HSE03 predicts that Al5Co4Mo (space group P4/mmm) has a computed VBM–CBM gap of 0.0 eV.

DFT-PBEsol gives IrO6Ru2 (space group P-3m1) (-1.6% isotropic strain within the (0001) plane) a computed VBM–CBM gap of 0.0 eV.

r2SCAN+SOC predicts that Y2Pd6In (space group P-3m1) has a computed VBM–CBM gap of 0.0 eV.

LDA+SOC predicts that Kr (space group Fm-3m) has a computed VBM–CBM gap of 6.6 eV. As measured, Kr (solid, Fm-3m) has a band gap of 11.61 eV.